Calculated properties

[Meep, on r2SCAN] B33 AlZr: wire grid's extinction ratio at 365 nm = 29.8 dB, wire grid's transmittance at 365 nm = 65 %
[PBEsol, with the gap widened to HSE06's] CuPt-ordered AlGaAs2: electronic permittivity with the gap widened to HSE06's = 9.6, static permittivity with the gap widened to HSE06's = 11.6
[r²SCAN] Ni2ZrYP2 in P-3m1: shear modulus = 91 GPa, Young's modulus = 228 GPa
[G0W0 with spin-orbit coupling] NaNbO(P2O7) in P21/c: computed band gap = 6.53 eV